DFT results

[DD-PBE0 on HSE06 geometries] monoclinic ZrO₂ (space group P2₁/c, No. 14), Au substituting for Zr, charge 0, spin 1/2, about C1 symmetry, nucleus: O with 3 Zr at 2.08 to 2.18 Å, 2.71 Å from the atom with the most spin (remark: this charge is never the stable one): ¹⁷O A_iso = -2.86 MHz, axial component of the ¹⁷O hyperfine tensor, (A∥ − A_iso)/2 = -3.96 MHz, nuclear quadrupole coupling constant of ¹⁷O = 1.01 MHz, Voronoi atomic spin population ρ = 0.021 electrons
[HSE06 hybrid DFT] monoclinic Ga₂O₃, Al substituting for Ga complexed with Fe substituting for Ga, charge 0, spin 5/2, on the Ga site with 6 O at a mean 2.00 Å and the Ga site with 6 O at a mean 2.00 Å, about C1 symmetry, nucleus: O with 2 Ga at 1.87 to 2.01 Å, 1 Al at 2.00 Å and 1 Fe at 2.13 Å, 2.13 Å from the atom with the most spin: ¹⁷O A_iso = -9.19 MHz, axial component of the ¹⁷O hyperfine tensor, (A∥ − A_iso)/2 = -2.65 MHz, nuclear quadrupole coupling constant of ¹⁷O = -2.68 MHz, asymmetry parameter η = 0.38, Voronoi atomic spin population ρ = 0.072 electrons, spin-up minus spin-down s occupation in the atom's PAW sphere = 0.006 electrons
[r2SCAN on HSE06 geometries] HfO₂ (space group Pca2₁, No. 29), N substituting for O complexed with Sc substituting for Hf, charge +1, spin 1/2, on the O site with 3 Hf at a mean 2.10 Å, about C1 symmetry, nucleus: O with 1 N at 1.39 Å, 2 Hf at 2.20 to 2.41 Å and 1 Sc at 2.27 Å, 1.39 Å from the atom with the most spin (remark: the electron may be partly the host's own; in a test radical the isotropic part was over 25% off the all-electron value): ¹⁷O A_iso = -22.6 MHz, axial component of the ¹⁷O hyperfine tensor, (A∥ − A_iso)/2 = -21.7 MHz
[DD-PBE0 on HSE06 geometries] alpha-Al₂O₃, Os substituting for Al, charge +1, spin 1, about C1 symmetry, nucleus: O with 3 Al at 1.88 to 2.07 Å and 1 Os at 2.00 Å, 2.0 Å from the atom with the most spin (remark: not fully relaxed): ¹⁷O A_iso = -3.18 MHz, axial component of the ¹⁷O hyperfine tensor, (A∥ − A_iso)/2 = -4.21 MHz, nuclear quadrupole coupling constant of ¹⁷O = -3.24 MHz, Voronoi atomic spin population ρ = 0.048 electrons
[PBEsol on HSE06 geometries] hexagonal La2O3 (space group P-3m1), N on O's site next to a vacancy of La, charge -3, spin 1/2, on the O site with 6 La at a mean 2.73 Å, about C1 symmetry, nucleus: O with 4 La at 2.35 to 2.46 Å, 4.32 Å from the atom with the most spin: ¹⁷O A_iso = -0.77 MHz, axial component of the ¹⁷O hyperfine tensor, (A∥ − A_iso)/2 = -0.99 MHz, nuclear quadrupole coupling constant of ¹⁷O = -0.60 MHz, Voronoi atomic spin population ρ = 0.006 electrons
[PBEsol on HSE06 geometries] HfZrO4 (space group Pc), W on Hf's site next to interstitial O, polar orthorhombic phase, Hf and Zr in alternate (001) planes, charge -2, spin 1, about C1 symmetry, nucleus: O with 3 Zr at 2.07 to 2.87 Å, 1 Hf at 2.08 Å and 2 O at 2.29 to 2.37 Å, part of the defect, 3.17 Å from the atom with the most spin: ¹⁷O A_iso = 0.14 MHz, axial component of the ¹⁷O hyperfine tensor, (A∥ − A_iso)/2 = -0.21 MHz, nuclear quadrupole coupling constant of ¹⁷O = 1.65 MHz, Voronoi atomic spin population ρ = 0.007 electrons
[HSE06 hybrid DFT] MgO (space group Fm3̄m, No. 225), N substituting for O complexed with a vacant O site, charge +2, spin 1/2, about C2 symmetry, nucleus: O with 6 Mg at 2.09 to 2.12 Å, 3.02 Å from the atom with the most spin, mean of 2 alike: ¹⁷O A_iso = -3.64 MHz, axial component of the ¹⁷O hyperfine tensor, (A∥ − A_iso)/2 = -3.31 MHz, nuclear quadrupole coupling constant of ¹⁷O = -0.27 MHz, asymmetry parameter η = 0.35, Voronoi atomic spin population ρ = 0.017 electrons, spin-up minus spin-down s occupation in the atom's PAW sphere = 0.001 electrons
[PBEsol on HSE06 geometries] alpha-quartz SiO₂ (space group P3₂21, No. 154), Zr substituting for Si complexed with an O interstitial, charge -1, spin 1/2, about C1 symmetry, nucleus: O with 2 Si at 1.59 to 1.62 Å, 2.57 Å from the atom with the most spin: ¹⁷O A_iso = -15.9 MHz, axial component of the ¹⁷O hyperfine tensor, (A∥ − A_iso)/2 = -3.88 MHz, nuclear quadrupole coupling constant of ¹⁷O = -5.25 MHz, Voronoi atomic spin population ρ = 0.024 electrons